First-principles data

Q: What does DFT (LDA) give for rock salt CaO (Fm-3m) (+2% biaxial strain in the (110) plane, other dimensions held)?
A: The strain energy per atom is 9.806 meV atom⁻¹ and the mean in-plane stress (negative in compression) is 5.704 GPa.

Task: estimate the DFT-PBEsol result for fluorite-type SrCl2 (+2.4% biaxial strain in the (111) plane).
Answer: strain energy per atom 3.993 meV atom⁻¹ and mean in-plane stress (negative in compression) 1.034 GPa

Q: What does r²SCAN+D3(BJ)-ATM+SOC give for Rb2AuCuSe2 (C2/m) (+2% uniaxial strain along [001], other dimensions held)?
A: The strain energy per atom is 1.958 meV atom⁻¹ and the longitudinal stress in uniaxial tension (+) or compression (−) is 0.903 GPa.

Task: estimate the SOGGA result for AlPO4 (P2_1) (-1.2% biaxial strain in the (001) plane).
Answer: strain energy per atom 0.787 meV atom⁻¹ and mean in-plane stress (negative in compression) -0.350 GPa

Task: estimate the r²SCAN+rVV10 result for Sn3MgO4 (Amm2) (+4.5% shear strain between [010] and [100]).
Answer: strain energy per atom 10.04 meV atom⁻¹ and shear stress τ 4.186 GPa

Task: estimate the SevenNet-0+D3(BJ) (machine-learned potential) result for ZnSnSb2 (I-42d) (+0.75% biaxial strain in the (110) plane).
Answer: strain energy per atom 0.461 meV atom⁻¹ and mean in-plane stress (negative in compression) 0.309 GPa

Q: What does vdW-DF-C09 give for chalcopyrite AgAlS2 (I-42d) (-1% uniaxial strain along [001])?
A: The strain energy per atom is 0.164 meV atom⁻¹ and the longitudinal stress in uniaxial tension (+) or compression (−) is -0.239 GPa.

Task: estimate the GFN1-xTB (tight binding) result for Ga2Al2As3Sb (Cmm2) (+1% uniaxial strain along [010]).
Answer: strain energy per atom 0.489 meV atom⁻¹ and longitudinal stress in uniaxial tension (+) or compression (−) 0.672 GPa

Task: estimate the PET-MAD-S 1.6 (machine-learned potential) result for SnZrCl6 (R-3) (+0.8% uniaxial strain along [0001]).
Answer: strain energy per atom 0.129 meV atom⁻¹ and longitudinal stress in uniaxial tension (+) or compression (−) 0.181 GPa

Task: estimate the DFT-r2SCAN result for CsInBr3 (Imm2) (-4.5% biaxial strain in the (001) plane, other dimensions held).
Answer: strain energy per atom 14.93 meV atom⁻¹ and mean in-plane stress (negative in compression) -1.379 GPa

Task: estimate the GFN1-xTB (tight binding) result for Sn3Ge4C (P3m1) (+2% uniaxial strain along [0001]).
Answer: strain energy per atom 2.716 meV atom⁻¹ and longitudinal stress in uniaxial tension (+) or compression (−) 1.865 GPa

Q: What does DFT (LDA) give for 10H-SiC (P3m1) (+1% uniaxial strain along [0001])?
A: The strain energy per atom is 1.717 meV atom⁻¹ and the longitudinal stress in uniaxial tension (+) or compression (−) is 5.408 GPa.

Q: What does DFT-PBEsol give for Al3PAs2 (I-4m2) (-2% biaxial strain in the (001) plane)?
A: The strain energy per atom is 6.617 meV atom⁻¹ and the mean in-plane stress (negative in compression) is -2.442 GPa.

Task: estimate the rVV10 result for hexagonal GeSb4Te7 (+2.4% uniaxial strain along [1-100]).
Answer: strain energy per atom 3.032 meV atom⁻¹ and longitudinal stress in uniaxial tension (+) or compression (−) 1.237 GPa

Q: What does r²SCAN+D4 give for Sb2S2Te (R-3m) (-1.5% biaxial strain in the (0001) plane)?
A: The strain energy per atom is 3.734 meV atom⁻¹ and the mean in-plane stress (negative in compression) is -1.506 GPa.

Q: What does r²SCAN+D3(BJ)-ATM+SOC give for palmierite-type Ba3V2O8 (-1.5% uniaxial strain along [1-100])?
A: The strain energy per atom is 0.959 meV atom⁻¹ and the longitudinal stress in uniaxial tension (+) or compression (−) is -1.306 GPa.

Q: What does DFT-PBEsol give for BaPb2V6O18 (C2) (+1.5% shear strain between [001] and [010])?
A: The strain energy per atom is 0.200 meV atom⁻¹ and the shear stress τ is 0.285 GPa.

Task: estimate the MEAM (force field) result for Co2Fe3 (C2/m) (+2.4% biaxial strain in the (001) plane).
Answer: strain energy per atom 14.92 meV atom⁻¹ and mean in-plane stress (negative in compression) 7.939 GPa

Task: estimate the PET-OMat-S (machine-learned potential) result for Ga2AlInAs3Sb (Cm) (+2% biaxial strain in the (100) plane, other dimensions held).
Answer: strain energy per atom 8.612 meV atom⁻¹ and mean in-plane stress (negative in compression) 2.456 GPa

Task: estimate the DFT-PBEsol result for Rb4Li2BiSb (Amm2) (+3% uniaxial strain along [001]).
Answer: strain energy per atom 1.780 meV atom⁻¹ and longitudinal stress in uniaxial tension (+) or compression (−) 0.484 GPa

Task: estimate the MACE-MPA-0+D3(BJ) (machine-learned potential) result for Ag2GaBO4 (I-4) (-0.75% biaxial strain in the (001) plane).
Answer: strain energy per atom 0.502 meV atom⁻¹ and mean in-plane stress (negative in compression) -0.957 GPa

Q: What does DFT-PBEsol give for KTlCu4Nb2S8 (Pm) (-2% biaxial strain in the (100) plane)?
A: The strain energy per atom is 2.786 meV atom⁻¹ and the mean in-plane stress (negative in compression) is -1.054 GPa.

Task: estimate the PET-MAD-S 1.6 (machine-learned potential) result for AgTlSe2 (R-3m) (+1.2% biaxial strain in the (11-20) plane).
Answer: strain energy per atom 1.726 meV atom⁻¹ and mean in-plane stress (negative in compression) 0.959 GPa

Q: What does GFN1-xTB (tight binding) give for fcc Ir (Fm-3m) (+1.6% biaxial strain in the (111) plane, other dimensions held)?
A: The strain energy per atom is 12.02 meV atom⁻¹ and the mean in-plane stress (negative in compression) is 7.088 GPa.